When triclinic Ni(NH₂SO₃)₂·4H₂O (space group P-1) is calculated with r2SCAN+U+rVV10, the occupation n_2p per N atom is 4.3, the VBM-referenced center of mass of the occupied N 2p partial DOS is -5.08 eV, the occupation n_1s per H atom is 0.4, the VBM-referenced center of mass of the occupied H 1s partial DOS is -7.29 eV, the occupation n_3d per Ni atom is 8.2 and the VBM-referenced center of mass of the occupied Ni 3d partial DOS is -2.11 eV.

When Ni9Pt2Cu (space group P4/mmm) is calculated with DFT (r2SCAN) (remark: metallic, and in good metals electrons carry most of the heat), the B/G ratio is 2.27, the longitudinal wave velocity is 5.39 km s⁻¹, the sound velocity v_T (shear mode) is 2.84 km s⁻¹, the average sound velocity is 3.17 km s⁻¹, the Debye temperature (Θ_D) is 418 K and the minimum lattice contribution to the thermal conductivity is 1.2 W/(m K).